First-principles data

| Compound | Space group | System | Method | Remark | Result |
|---|---|---|---|---|---|
| Si: silicon with 1 B and 2 Sb added, and 2 Si removed, structure 91623d | - | - | Our DFT code (PBEsol) | - | energy referenced to the starting point -0.08 eV |
| Pt₃Ba₈P₃ | R3 | - | DFT (r2SCAN) | - | heat of formation -1.04 eV per atom |
| U₂N₂BrCl | P4mm | - | DFT (r2SCAN) | the magnetic order is undecided | total magnetic moment per atom 0.67 Bohr magnetons per atom |
| 1000 °C-grown Si with 10^20.1/cm³ Ga doping | - | - | VASP (PBEsol with hybrid band edges) | - | log10 of the hole concentration in cm⁻³ 20.10; acceptor ionization energy 0.0431 eV; chemical-potential supersaturation 0.213 eV |
| Ni₄DyCa | F4̄3m | - | DFT (r2SCAN) | - | crystallographic density D_x 8.16 g/cm^3; signed distance to the hull of all other phases (positive above) 28 meV per atom; Fermi-level density of states 1.04 per eV per atom |
| Nb₄TiSi₃ | I4/mcm | - | DFT (r2SCAN) | - | mean atomic volume 15.8 Å3/atom |
| MoTaTiB₆ | P6̄m2 | - | DFT (r2SCAN) | - | heat of formation -0.72 eV per atom |
| calcium monouranate | R3̄m | - | hybrid DFT (HSE06) | - | calculated E_g^dir 4.16 eV |
| wurtz-stannite SnCdAg₂S₄ | - | - | DFT (r2SCAN) | - | mean atomic volume 24.6 Å3/atom |
| Nd2ZrC2Se | P63/mmc | (10-12) surface | DFT (r2SCAN) | - | electron work function 3.26 eV |
| Hg₂CuTi | Fm3̄m | spin polarization neglected | DFT (r2SCAN) | - | heat of formation 0.07 eV per atom |
| Y₂AsI₂ | R3̄m | - | optB86b-vdW | - | total magnetic moment per atom 0.00 Bohr magnetons per atom |